Crystal & Symmetry & Case & Method & Remark & Result \\
\hline
Zn2PCl & I-42d & Li on Zn's site & r²SCAN, against HSE06's band edges & - & defect's donor level, below the conduction-band bottom 1.72 eV; defect's acceptor level, above the valence-band top 1.22 eV; defect's deepest level, from the nearer band edge 1.22 eV \\
BiCuI4 & P4122 & interstitial H & r²SCAN+rVV10, against HSE06's band edges & - & defect's donor level, below the conduction-band bottom 1.38 eV; defect's acceptor level, above the valence-band top 1.57 eV; defect's deepest level, from the nearer band edge 1.00 eV \\
La4Ba3O9 & R3, #146 & La-site Ca & r²SCAN, against HSE06's band edges & - & defect's donor level, below the conduction-band bottom 3.64 eV; defect's deepest level, from the nearer band edge 0.73 eV; dopant acceptor level above the valence-band top 0.73 eV \\
Bi2Ba7KSbTe3 & P1, #1 & Te vacancy defect & r²SCAN+rVV10, against HSE06's band edges & - & defect's donor level, below the conduction-band bottom 0.64 eV; defect's deepest level, from the nearer band edge 0.64 eV \\
GaAl3O6 & Pna21 & interstitial Au & r²SCAN, against HSE06's band edges & - & defect's donor level, below the conduction-band bottom 1.30 eV; defect's deepest level, from the nearer band edge 2.15 eV; defect's acceptor level, above the valence-band top 4.60 eV \\
Ba3Ca4H12BrCl & P-6 & Na on Ca's site & r²SCAN, against HSE06's band edges & - & defect's donor level, below the conduction-band bottom 2.07 eV; defect's acceptor level, above the valence-band top 2.08 eV; defect's deepest level, from the nearer band edge 2.07 eV \\
willemite-type Zn2GeO4 & - & H interstitial & a hydrogen-like model (on r²SCAN's band mass) & a hydrogen-like estimate & defect's donor level, below the conduction-band bottom 0.07 eV; defect's deepest level, from the nearer band edge 0.07 eV \\
In5Al7S18 & P1 & Be on Al's site & r²SCAN, against HSE06's band edges & - & defect's donor level, below the conduction-band bottom 2.47 eV; defect's acceptor level, above the valence-band top 1.00 eV; defect's deepest level, from the nearer band edge 1.00 eV; peak energy of the acceptor's emission 1.87 eV; defect's classical barrier to capture 1.12 eV \\
chalcopyrite AlAgS2 & I-42d, #122 & S-site P & r²SCAN+rVV10, against HSE06's band edges & - & defect's donor level, below the conduction-band bottom 2.74 eV; dopant acceptor level above the valence-band top 1.52 eV; defect's deepest level, from the nearer band edge 1.52 eV \\
AgInGeS4 & I-4 & Ga on Ge's site & r²SCAN, against HSE06's band edges & - & defect's donor level, below the conduction-band bottom 2.23 eV; defect's acceptor level, above the valence-band top 0.73 eV; defect's deepest level, from the nearer band edge 0.73 eV; peak energy of the acceptor's emission 1.85 eV; defect's classical barrier to capture 6.42 eV \\
SiTe2 & I-42d, #122 & Te-site Sb & r²SCAN, against HSE06's band edges & - & defect's donor level, below the conduction-band bottom 1.62 eV; defect's acceptor level, above the valence-band top 1.66 eV; defect's deepest level, from the nearer band edge 0.64 eV; peak energy of the acceptor's emission 1.43 eV; defect's classical barrier to capture 2.14 eV \\
MoNb2Na2O6 & C222_1, #20 & H interstitial & r²SCAN, against HSE06's band edges & - & defect's donor level, below the conduction-band bottom 0.71 eV; defect's acceptor level, above the valence-band top 1.79 eV; defect's deepest level, from the nearer band edge 0.71 eV; formation energy of interstitial H⁺ at the valence-band top 1.60 eV \\
CdLiTeCl & I2_12_12_1, #24 & Cl-site S & r²SCAN+rVV10, against HSE06's band edges & - & defect's donor level, below the conduction-band bottom 2.21 eV; dopant acceptor level above the valence-band top 0.84 eV; defect's deepest level, from the nearer band edge 0.84 eV \\
Hg3Ge23 & Pm-3n, #223 & H interstitial & r²SCAN+rVV10, against HSE06's band edges & - & defect's donor level, below the conduction-band bottom 0.19 eV; defect's acceptor level, above the valence-band top 1.11 eV; defect's deepest level, from the nearer band edge 0.19 eV; formation energy of interstitial H⁺ at the valence-band top 1.01 eV \\
ZrPtBa3Se2S4 & Cc, #9 & Ba-site Na & r²SCAN, against HSE06's band edges & - & defect's donor level, below the conduction-band bottom 1.85 eV; defect's acceptor level, above the valence-band top 0.51 eV; defect's deepest level, from the nearer band edge 0.51 eV; peak of the defect's emission 1.46 eV; defect's classical barrier to capture 1.08 eV \\
MgLi3CsTe3 & Cmme, #67 & Te-site Sb & r²SCAN+rVV10, against HSE06's band edges & - & defect's donor level, below the conduction-band bottom 2.34 eV; dopant acceptor level above the valence-band top 0.87 eV; defect's deepest level, from the nearer band edge 0.87 eV \\